First-principles data

At the r2SCAN+rVV10//rev-vdW-DF2 level, CH₃(ad) on an Ir(211) slab preloaded with 1.6 acac ligands per nm² (1.82 nm² cell, acac: acetylacetonate) (remark: the same calculation in rev-vdW-DF2 missed its lab check on clean surfaces; the layer has a lower arrangement that the search missed; the search may have missed a lower arrangement of the layer; the clean surface's cell may differ in width) shows a ΔE_ads relative to the clean surface (positive = weaker adsorption) of 0.20 eV.

According to optB88-vdW//rev-vdW-DF2, (CH₃)₃CNH₂ on (0001)-oriented ruthenium with a preadsorbed MeCp density of 1.9 × 10¹⁴ cm⁻² (supercell area of 1.59 nm²) (remark: the same calculation in rev-vdW-DF2 missed its lab check on clean surfaces; the clean surface's cell may differ in width) has a ΔE_ads relative to the clean surface (positive = weaker adsorption) of 0.25 eV.

According to RPBE//rev-vdW-DF2, CH₃CH(CH₃)OH on N(CH₃)₂/Mo(110) at a precoverage of 4.5 N(CH₃)₂/nm² (supercell area of 1.12 nm²) (remark: the same calculation in rev-vdW-DF2 missed its lab check on clean surfaces; it binds differently on the clean surface) has a ΔE_ads relative to the clean surface (positive = weaker adsorption) of 0.31 eV.

At the r2SCAN+rVV10//rev-vdW-DF2 level, Ru(Me-amd)2(CO)2 adsorbed on Al-terminated RuAl(100) precovered with 4.3 C2H5 per nm² (1.61 nm² cell, Me-amd: N,N'-dimethylacetamidinate) (remark: the same calculation in rev-vdW-DF2 missed its lab check on clean surfaces; it binds differently on the clean surface) shows a ΔE_ads relative to the clean surface (positive = weaker adsorption) of 1.09 eV.